Computed values

According to derived from HSE06, and from the study of self-trapping (r2SCAN, with the carrier's self-interaction removed), with any spin-orbit correction, Sn3SrF12 in P21, No. 4 has a calculated separation of the self-trapped hole level from the CBM (any SOC correction included in the gap) of 1.86 eV. According to r2SCAN+U+rVV10, Mn3O8Te2 in C2/c, No. 15 has a ΔEf of -1.61 eV/atom. According to r2SCAN+rVV10, Hg4Mg3Si3S13 in P-43n, No. 218 has a volume per atom of 25.9 Å3/atom. At the r²SCAN level, a (10-10)-oriented surface of TiBeN2 in P63mc, No. 186 shows an ionization energy of 5.66 eV. At the r²SCAN level, a (0001)-oriented surface of Ca2Ba3As3 in P63/mcm, No. 193 shows a non-dissociative NH3 adsorption energy with the r2SCAN functional of -0.90 eV. According to r²SCAN, IrSc2ThBaGeN in P4/nmm, No. 129 has a ΔEf of -1.19 eV/atom. According to r²SCAN, NbLi2NaSi4O12 in C2, No. 5 has a magnetic moment per atom of 0.00 μB per atom. According to SCAN, RuHfY2 in Pnma, No. 62 has a magnetic moment per atom of 0.00 μB per atom. At the r2SCAN+rVV10 level, a (001)-oriented surface of ScBa2SbO3 in P4/nmm, No. 129 shows a specific surface energy of 0.73 J m-2. At the r²SCAN level, Ir2SrO6 in P-31m, No. 162 shows a modulus of rigidity of 41 GPa and a Young's modulus E of 109 GPa. At the r²SCAN level, a (111)-oriented surface of WMgN2 in P21/m, No. 11 shows a work function of 2.97 eV. At the r²SCAN level, a (1-11)-oriented surface of Mo8WRb8Sb6TeO48 in P1, No. 1 (remark: perhaps lowered by a distortion) shows a specific surface energy of 0.67 J m-2. According to r2SCAN+rVV10, the (0001) surface of KW7N12 in P-31m has a specific surface energy of 0.50 J m-2. At the r2SCAN+rVV10 level, the (110) surface of Nb2Pt3S8 in Pbam shows a specific surface energy of 0.39 J m-2. According to r²SCAN, Al6InCu16La6 in Fm-3m, No. 225 has a volumetric mass density of 6.83 g cm⁻³, a cohesive energy (E_coh) of 4.07 eV/atom and a DOS at EF of 0.62 per eV per atom. At the r2SCAN+rVV10 level, Mg2SnSiP4 in I-4 shows a volume per atom of 22.7 Å3/atom. At the r²SCAN level, Ga8Hg14CuAg8GdS32 in P1, No. 1 shows a volume per atom of 23.6 Å3/atom. According to r²SCAN, GaScTe3 in Pnma, No. 62 has a volume per atom of 32.6 Å3/atom. At the r²SCAN level, CuLaGe in P63/mmc, No. 194 shows a modulus of rigidity of 49 GPa and a Young's modulus E of 122 GPa. At the r2SCAN+rVV10 level, hexagonal La2O3 in P-3m1, No. 164 shows a modulus of rigidity of 45.6 GPa and a Young's modulus E of 122 GPa. According to r²SCAN, Au3Pt13Zr4 in Pmm2, No. 25 has a volumetric mass density of 17.66 g cm⁻³, a decomposition energy (negative if stable) of 19 meV/atom, a cohesive energy (E_coh) of 6.20 eV/atom and a DOS at EF of 0.19 per eV per atom. At the r²SCAN level, AlGa3Sm4Sr4O16 in P-1, No. 2 (remark: or more) shows a hole effective mass in the heaviest direction of 50 m_e. According to DD-r2SCANH with spin-orbit coupling, Zr3GeO8 in I-42m, No. 121 has a minimum direct energy gap less the fundamental gap with the dielectric-dependent hybrid DD-r²SCANH of 0.19 eV. According to r²SCAN, a (116)-oriented surface of NiVB3 in I41/amd, No. 141 (without spin polarization) has a specific surface energy of 2.06 J m-2. At the r²SCAN level, Rb4Li4Cu2Ga2Se5S3 in C2 shows a calculated lowest direct bandgap of 1.81 eV. According to r2SCAN+rVV10, Sc4Si3Te in Cmcm has a volumetric mass density of 4.10 g cm⁻³, a decomposition energy (negative if stable) of 17 meV/atom, a cohesive energy (E_coh) of 5.22 eV/atom and a DOS at EF of 0.48 per eV per atom. According to r²SCAN, Zn11LuLa11GeSi12 in P-6m2, No. 187 has a bulk modulus B0 of 83 GPa. According to r²SCAN, CrGa2S4 in I-4, No. 82 has a modulus of rigidity of 22 GPa and a Young's modulus E of 56 GPa. According to r²SCAN, NiMnP in Pnma, No. 62 has a ΔEf of -0.64 eV/atom. At the r²SCAN level, TiB3O6 in C2/m, No. 12 shows an elongation of the Wulff polyhedron of 1.01, a Wulff shape flatness of 1.79, a weighted surface energy γ̄ (Wulff shape) of 0.71 J m-2 and an energy of formation of a 5 nm nanocrystal of -2.596 eV/atom. At the r²SCAN level, VTl2F7 in Fd-3m, No. 227 shows a magnetic moment per atom of 0.00 μB per atom. At the r²SCAN level, a (0001)-oriented surface of Hg2Hf2N in P-3m1, No. 164 shows a specific surface energy of 0.98 J m-2.